Formula & Case & Method & Remark & Result \\
\hline
Sn(OH)$_{3}$–OSn(OH)$_{3}$ + H$_{3}$O⁺(aq) (Sn–O acid hydrolysis, SnO$_{2}$ cluster model) & extra explicit H2O: 3, etchant: 1 mol/L, reaction type: hydrolysis & ωB97M-V/C-PCM//B3LYP-D4 & this method missed its lab check; the metal has fewer neighbors than in many solids, so may react far more easily than its film; the metal may hold too few waters; ωB97M-V's barriers on metals are below measured ones; forms with a further bridge, which can be much lower, were left out & ΔG‡(25 °C, largest rise from reactants or any earlier minimum) 54.6 kJ mol⁻¹; log10 of the Eyring rate constant per bond (s⁻¹) at 25 °C and 1 M etchant 3.2 \\
Ga–O bond cleavage in the Ga silicate cluster model [Ga(OH)$_{3}$-OSi(OH)$_{3}$]⁻ by OH⁻ in aqueous solution & extra explicit H2O: 3, etchant: 1 mol/L, reaction type: hydrolysis & LC-ωPBE-D3(BJ)/SMD//B3LYP-D4 & this method missed its lab check; continuum solvation is poor at so high a charge; the metal has fewer neighbors than in many solids, so may react far more easily than its film; the metal may hold too few waters; ωB97M-V's barriers on metals are below measured ones; forms with a further bridge, which can be much lower, were left out & ΔG‡(25 °C, largest rise from reactants or any earlier minimum) 41.2 kJ mol⁻¹; log10 of the Eyring rate constant per bond (s⁻¹) at 25 °C and 1 M etchant 5.6 \\
H$_{2}$SO$_{4}$-promoted Si–N hydrolysis of the silicon nitride model cluster Si(OH)$_{3}$-NHSiH$_{3}$ in water & associative alternative to the most favorable pathway found, 1 M etchant as a preformed complex, 3 added explicit waters & LC-ωPBE-D3(BJ)/SMD//B3LYP-D4 & this method missed its lab check; ωB97M-V's Si-N barriers are far below those from measured etch rates & ΔG‡(25 °C, largest rise from reactants or any earlier minimum) 33.0 kJ mol⁻¹ \\
Si-O cleavage by aqueous acetic acid in a Si(OH)F$_{2}$-OSiH$_{3}$ cluster representing SiO$_{2}$ & 3 extra explicit H2O, [etchant] = 1 M, associative pathway & LC-ωPBE-D3(BJ)/SMD//B3LYP-D4 & this method missed its lab check & ΔG‡(25 °C, largest rise from reactants or any earlier minimum) 78.5 kJ mol⁻¹; log10 of the Eyring rate constant per bond (s⁻¹) at 25 °C and 1 M etchant -1.0 \\
aqueous cleavage of the Ga-O bond of Ga(OH)2(H2O)-OSn(OH)3 (a cluster model of an oxide of In, Ga, Zn or Sn, such as IGZO or ITO) by acid hydrolysis with H3O⁺ & extra explicit H2O: 3, etchant: 1 mol/L, reaction type: hydrolysis & PBE0-D3(BJ)/SMD//B3LYP-D4 & this method missed its lab check; the metal has fewer neighbors than in many solids, so may react far more easily than its film; the metal may hold too few waters; ωB97M-V's barriers on metals are below measured ones; forms with a further bridge, which can be much lower, were left out & ΔG‡(25 °C, largest rise from reactants or any earlier minimum) 39.6 kJ mol⁻¹; log10 of the Eyring rate constant per bond (s⁻¹) at 25 °C and 1 M etchant 5.8 \\
Ge–Si bond cleavage by aqueous OH⁻ in Ge(OSiH$_{3}$)(SiH$_{3}$)$_{2}$-SiH$_{3}$ (a cluster model of SiGe beneath its native oxide) & 3 extra explicit H2O, [etchant] = 1 M, associative pathway & ωB97M-V/SMD//B3LYP-D4 & this method missed its lab check; rough, as its top isn't a saddle; ωB97M-V's barriers for Ge and SiGe are far above those from measured etch rates & ΔG‡(25 °C, largest rise from reactants or any earlier minimum) 94.1 kJ mol⁻¹; log10 of the Eyring rate constant per bond (s⁻¹) at 25 °C and 1 M etchant -3.7; dilute-limit log k at 25 °C (k = second-order Eyring rate constant per bond in M⁻¹ s⁻¹) -3.7 \\
aqueous-phase Ge-Ge bond-breaking reaction of HF with GeH(SiH$_{3}$)$_{2}$-GeH$_{3}$ (a model compound for SiGe) & 3 additional explicit water molecules, 1 M etchant, direct pathway without adduct formation & PBE0-D3(BJ)/SMD//B3LYP-D4 & this method missed its lab check; ωB97M-V's barriers for Ge and SiGe are far above those from measured etch rates & ΔG‡(25 °C, largest rise from reactants or any earlier minimum) 174.8 kJ mol⁻¹; log10 of the Eyring rate constant per bond (s⁻¹) at 25 °C and 1 M etchant -17.8 \\
Si–O scission (cluster: Si(CH$_{3}$)$_{3}$-OSiH$_{3}$, model for: low-k OSG, etchant: aq. NH$_{2}$O⁻) & 3 extra explicit H2O, [etchant] = 1 M, associative pathway & ωB97M-V/C-PCM//B3LYP-D4 & this method missed its lab check & ΔG‡(25 °C, largest rise from reactants or any earlier minimum) 53.2 kJ mol⁻¹; log10 of the Eyring rate constant per bond (s⁻¹) at 25 °C and 1 M etchant 3.5 \\
Si–O bond cleavage in Si(NH$_{2}$)$_{3}$-OSiH$_{3}$ (silicon oxynitride cluster model) via acid hydrolysis with H$_{3}$O⁺ in water & 3 additional explicit waters, etchant concentration 1 mol/L, associative mechanism, alternative to the lowest-energy path located & PBE0-D3(BJ)/SMD//B3LYP-D4 & this method missed its lab check & ΔG‡(25 °C, largest rise from reactants or any earlier minimum) 98.6 kJ mol⁻¹ \\
aqueous cleavage of the In-O bond of In(OH)2(H2O)-OZn(OH)(H2O)2 (a cluster model of an oxide of In, Ga, Zn or Sn, such as IGZO or ITO) by F⁻ & explicit solvation by 3 further H2O, 1 mol dm⁻³ etchant, mechanism in which the metal first coordinates the new ligand & LC-ωPBE-D3(BJ)/SMD//B3LYP-D4 & this method missed its lab check; the metal has fewer neighbors than in many solids, so may react far more easily than its film; the metal may hold too few waters; ωB97M-V's barriers on metals are below measured ones; forms with a further bridge, which can be much lower, were left out & ΔG‡(25 °C, largest rise from reactants or any earlier minimum) 39.1 kJ mol⁻¹; log10 of the Eyring rate constant per bond (s⁻¹) at 25 °C and 1 M etchant 5.9 \\
cleavage of the Si-N bond in Si(OH)$_{3}$-NH$_{2}$ (Si3N4 cluster model) by aqueous HF in the presence of H$_{3}$PO$_{4}$ & microsolvated by 3 additional H2O, c(preassociated etchant) = 1 mol/L, associative path & ωB97M-V/C-PCM//B3LYP-D4 & this method missed its lab check; ωB97M-V's Si-N barriers are far below those from measured etch rates & ΔG‡(25 °C, largest rise from reactants or any earlier minimum) 21.0 kJ mol⁻¹; log10 of the Eyring rate constant per bond (s⁻¹) at 25 °C and 1 M preassociated etchant 9.1 \\
scission of the Si-N bond of SiF$_{3}$-N(SiH$_{3}$)$_{2}$ (a Si3N4 model cluster) by H$_{2}$PO$_{4}$⁻ in aqueous solution & 3 extra explicit H2O, [etchant] = 1 M, associative pathway & r²SCAN-D4/SMD//B3LYP-D4 & this method missed its lab check; another path, with a much lower barrier, may be taken instead; ωB97M-V's Si-N barriers are far below those from measured etch rates & ΔG‡(25 °C, largest rise from reactants or any earlier minimum) 35.8 kJ mol⁻¹; log10 of the Eyring rate constant per bond (s⁻¹) at 25 °C and 1 M etchant 6.5 \\
the aqueous cleavage of the Ge-Si bond of GeF3-SiH3 (a cluster model of SiGe) by F⁻ & 3 further explicit waters, etchant at 1 mol/L, an alternative to the lowest path found, associative path & ωB97M-V/SMD//B3LYP-D4 & this method missed its lab check; rough, as a constrained structure stands in for a saddle; ωB97M-V's barriers for Ge and SiGe are far above those from measured etch rates & ΔG‡(25 °C, largest rise from reactants or any earlier minimum) 165.1 kJ mol⁻¹ \\
hydrolytic Ge–Si cleavage facilitated by aqueous ethylenediamine in a GeH$_{2}$(SiH$_{3}$)-SiH$_{3}$ cluster representing SiGe & 3 additional explicit water molecules, 1 M etchant, direct pathway without adduct formation & ωB97M-V/C-PCM//B3LYP-D4 & this method missed its lab check; rough, as its top isn't a saddle; ωB97M-V's barriers for Ge and SiGe are far above those from measured etch rates & ΔG‡(25 °C, largest rise from reactants or any earlier minimum) 149.7 kJ mol⁻¹; log10 of the Eyring rate constant per bond (s⁻¹) at 25 °C and 1 M etchant -13.4 \\
OH⁻ attack on SiH$_{2}$(GeH$_{3}$)–H (molecular model of SiGe) in water with rupture of the Si–H bond & 3 extra explicit H2O, [etchant] = 1 M, associative pathway & r²SCAN-D4/SMD//B3LYP-D4 & this method missed its lab check & ΔG‡(25 °C, largest rise from reactants or any earlier minimum) 63.5 kJ mol⁻¹; log10 of the Eyring rate constant per bond (s⁻¹) at 25 °C and 1 M etchant 1.7 \\
HF-mediated Si–Ge bond scission in the SiGe model cluster SiH(GeH$_{3}$)(OH)-GeH$_{3}$ in water & 3 extra explicit H2O, [etchant] = 1 M, associative pathway & LC-ωPBE-D3(BJ)/SMD//B3LYP-D4 & this method missed its lab check; ωB97M-V's barriers for Ge and SiGe are far above those from measured etch rates & ΔG‡(25 °C, largest rise from reactants or any earlier minimum) 85.9 kJ mol⁻¹; log10 of the Eyring rate constant per bond (s⁻¹) at 25 °C and 1 M etchant -2.3 \\
HF-promoted Si–N hydrolysis of the silicon nitride model cluster Si(NHSiH$_{3}$)$_{3}$-NH$_{2}$ in water & 3 additional explicit waters, etchant concentration 1 mol/L, associative mechanism, alternative to the lowest-energy path located & ωB97M-V/SMD//B3LYP-D4 & this method missed its lab check; ωB97M-V's Si-N barriers are far below those from measured etch rates & ΔG‡(25 °C, largest rise from reactants or any earlier minimum) 87.4 kJ mol⁻¹ \\
HCl-mediated Y–O bond scission in the Y$_{2}$O$_{3}$ model cluster Y(OH)$_{2}$(H$_{2}$O)-OY(OH)$_{2}$(H$_{2}$O) in water & 3 extra explicit H2O, [preassociated etchant] = 1 M, via initial coordination of the entering group to the metal & ωB97M-V/C-PCM//B3LYP-D4 & this method missed its lab check; the metal has fewer neighbors than in many solids, so may react far more easily than its film; the metal may hold too few waters; ωB97M-V's barriers on metals are below measured ones; forms with a further bridge, which can be much lower, were left out & ΔG‡(25 °C, largest rise from reactants or any earlier minimum) 52.0 kJ mol⁻¹; log10 of the Eyring rate constant per bond (s⁻¹) at 25 °C and 1 M preassociated etchant 3.7 \\
H$_{3}$PO$_{4}$-mediated In–N bond scission in the InN model cluster In(OH)$_{2}$(H$_{2}$O)-NHIn(OH)$_{2}$(H$_{2}$O) in water & explicit solvation by 3 further H2O, 1 mol dm⁻³ etchant, mechanism in which the metal first coordinates the new ligand & r²SCAN-D4/SMD//B3LYP-D4 & this method missed its lab check; the metal has fewer neighbors than in many solids, so may react far more easily than its film; the metal may hold too few waters; ωB97M-V's barriers on metals are below measured ones; forms with a further bridge, which can be much lower, were left out & ΔG‡(25 °C, largest rise from reactants or any earlier minimum) 75.3 kJ mol⁻¹; log10 of the Eyring rate constant per bond (s⁻¹) at 25 °C and 1 M etchant -0.4 \\
splitting of Si(OH)F$_{2}$-H at the Si-H bond by F⁻ under aqueous conditions & 3 additional explicit waters, etchant concentration 1 mol/L, associative mechanism, alternative to the lowest-energy path located & r²SCAN-D4/SMD//B3LYP-D4 & this method missed its lab check & ΔG‡(25 °C, largest rise from reactants or any earlier minimum) 81.1 kJ mol⁻¹ \\
cleavage of the Si-N bond in Si(NHSiH$_{3}$)$_{2}$F-NHSiH$_{3}$ (Si3N4 cluster model) by aqueous HF in the presence of HCl & microsolvated by 3 additional H2O, c(preassociated etchant) = 1 mol/L, associative path & PBE0-D3(BJ)/SMD//B3LYP-D4 & this method missed its lab check; ωB97M-V's Si-N barriers are far below those from measured etch rates & ΔG‡(25 °C, largest rise from reactants or any earlier minimum) 42.6 kJ mol⁻¹; log10 of the Eyring rate constant per bond (s⁻¹) at 25 °C and 1 M preassociated etchant 5.3 \\
aqueous cleavage of the Si-Si bond of SiH2-SiH2 in the ring SiH2(SiH2)3 (a cluster model of amorphous silicon) by F⁻ & 3 additional explicit waters, etchant concentration 1 mol/L, associative mechanism, alternative to the lowest-energy path located & r²SCAN-D4/SMD//B3LYP-D4 & this method missed its lab check & ΔG‡(25 °C, largest rise from reactants or any earlier minimum) 48.0 kJ mol⁻¹ \\
aq. HO$_{2}$⁻ oxidation of SiH$_{2}$F-SiH$_{3}$ (Si-Si bond, Si cluster model) & 3 additional explicit water molecules, 1 M etchant, stepwise oxidation, alternative to the lowest pathway found & PBE0-D3(BJ)/SMD//B3LYP-D4 & this method missed its lab check; rough, as a constrained structure stands in for a saddle & ΔG‡(25 °C, largest rise from reactants or any earlier minimum) 23.4 kJ mol⁻¹ \\
water-induced B–O bond scission in aqueous B(OH)$_{2}$-OB(OH)$_{2}$ (a molecular model of B$_{2}$O$_{3}$) & in pure water, 3 extra waters treated explicitly, associative pathway other than the most favorable one found & PBE0-D3(BJ)/SMD//B3LYP-D4 & this method missed its lab check & ΔG‡(25 °C, largest rise from reactants or any earlier minimum) 43.6 kJ mol⁻¹ \\
HCl-mediated Si–O bond scission in the SiO$_{2}$ model cluster Si(OH)$_{3}$-OSiH$_{3}$ in water & 1 mol dm⁻³ preassociated etchant, 3 further water molecules treated explicitly, direct adduct-free route, not the lowest-lying one located & DLPNO-CCSD(T)/CBS//B3LYP-D4 plus ωB97M-V/SMD solvation & this method missed its lab check & ΔG‡(25 °C, largest rise from reactants or any earlier minimum) 90.9 kJ mol⁻¹ \\
Si–C bond-breaking reaction of Si(CH$_{2}$SiH$_{3}$)(OH)$_{2}$-CH$_{2}$SiH$_{3}$ (a cluster modeling SiC or SiCO) with HF$_{2}$⁻ in water & 3 extra explicit H2O, [etchant] = 1 M, associative pathway & LC-ωPBE-D3(BJ)/SMD//B3LYP-D4 & this method missed its lab check & ΔG‡(25 °C, largest rise from reactants or any earlier minimum) 167.9 kJ mol⁻¹; log10 of the Eyring rate constant per bond (s⁻¹) at 25 °C and 1 M etchant -16.6 \\
the aqueous cleavage of the Ga-N bond of GaCl2(H2O)-NH2 (a cluster model of GaN) by H3PO4 & 3 further explicit waters, etchant at 1 mol/L, a path on which the metal first binds the new group & ωB97M-V/C-PCM//B3LYP-D4 & this method missed its lab check; the metal has fewer neighbors than in many solids, so may react far more easily than its film; the metal may hold too few waters; ωB97M-V's barriers on metals are below measured ones & ΔG‡(25 °C, largest rise from reactants or any earlier minimum) 59.7 kJ mol⁻¹; log10 of the Eyring rate constant per bond (s⁻¹) at 25 °C and 1 M etchant 2.3 \\
attack by H$_{2}$O$_{2}$, with retention of its O–O bond, that ruptures the Y–O bond of an YF$_{2}$(H$_{2}$O)-OY(OH)$_{2}$(H$_{2}$O) cluster representing Y$_{2}$O$_{3}$ in aqueous medium & +3 explicit H₂O, c(etchant) = 1 mol/L, metal first coordinates the entering group, alternative to the most favorable path found & ωB97M-V/SMD//B3LYP-D4 & this method missed its lab check; the metal has fewer neighbors than in many solids, so may react far more easily than its film; the metal may hold too few waters; ωB97M-V's barriers on metals are below measured ones; forms with a further bridge, which can be much lower, were left out & ΔG‡(25 °C, largest rise from reactants or any earlier minimum) 43.2 kJ mol⁻¹ \\
HCl-mediated Ge–O cleavage of Ge(OH)$_{3}$-OSi(OH)$_{3}$ in water (cluster model for the oxide of SiGe) & associative alternative to the most favorable pathway found, 1 M etchant as a preformed complex, 3 added explicit waters & ωB97M-V/C-PCM//B3LYP-D4 & this method missed its lab check & ΔG‡(25 °C, largest rise from reactants or any earlier minimum) 25.9 kJ mol⁻¹ \\
cleavage by aqueous HF of the Nb–N bond in a NbO(OH)2-NHNbO(OH)2 cluster modeling the oxidized surface of niobium nitride & 3 additional explicit water molecules, 1 M etchant, pathway in which the metal first binds the incoming group & r²SCAN-D4/SMD//B3LYP-D4 & this method missed its lab check; the metal has fewer neighbors than in many solids, so may react far more easily than its film; the metal may hold too few waters; ωB97M-V's barriers on metals are below measured ones; forms with a further bridge, which can be much lower, were left out & ΔG‡(25 °C, largest rise from reactants or any earlier minimum) 35.5 kJ mol⁻¹; log10 of the Eyring rate constant per bond (s⁻¹) at 25 °C and 1 M etchant 6.6 \\
the aqueous cleavage of the Ge-O bond of GeCl2(OH)-OGeH3 (a cluster model of GeO2) by OH⁻ & 3 further explicit waters, etchant at 1 mol/L, associative path & ωB97M-V/C-PCM//B3LYP-D4 & this method missed its lab check & ΔG‡(25 °C, largest rise from reactants or any earlier minimum) 53.0 kJ mol⁻¹; log10 of the Eyring rate constant per bond (s⁻¹) at 25 °C and 1 M etchant 3.5 \\
aqueous-phase Si-O bond-breaking reaction between the HF$_{2}$⁻ anion and Si(OH)$_{2}$F-OH & 3 extra explicit H2O, [etchant] = 1 M, associative pathway & ωB97M-V/C-PCM//B3LYP-D4 & this method missed its lab check & ΔG‡(25 °C, largest rise from reactants or any earlier minimum) 32.5 kJ mol⁻¹; log10 of the Eyring rate constant per bond (s⁻¹) at 25 °C and 1 M etchant 7.1 \\